DFT results

crystal & system & method & remark & initial-state O 1s binding-energy shift (relative to its element's mean in the defect-free film) [eV] & initial-state O 1s binding-energy shift (relative to the same atom without the defect) [eV] \\
\hline
a-InGaO (In:Ga = 1:1) & O atom (bonded to 3 In and 1 Ga; 3.46 Å from the defect) at interstitial H (charge +1; as a hydroxyl; nearest metals Ga at 2.4 Å, Ga at 2.5 Å, In at 2.6 Å, In at 2.6 Å and In at 2.7 Å) & r²SCAN & not checked against measurements; a learned potential made the glass; without the cell's charged background, about 0.2 eV higher per unit of positive charge; with the core hole its sign may differ & 0.04 & 0.58 \\
amorphous In-Ga-Zn-O (In:Ga:Zn = 1:2:1) & O atom (bonded to 1 In and 2 Ga; 3.95 Å from the defect) at an O vacancy with two H 2.2 and 4.7 Å away (charge +2; as one H on metal and a hydroxyl; the missing O was bonded to 2 In, 1 Ga and 1 Zn; the metals nearest to the vacant site are Zn at 2.0 Å, Ga at 2.1 Å, In at 2.5 Å, In at 2.9 Å and Ga at 3.2 Å) & r²SCAN & not checked against measurements; a learned potential made the glass; without the cell's charged background, about 0.2 eV higher per unit of positive charge; with the core hole its sign may differ & 0.32 & -0.09 \\